Calculated properties

ThP$_{2}$Se$_{6}$ in P4$_{2}$/m
functional: r2SCAN+D4
mean atomic volume: 29.3 Å3/atom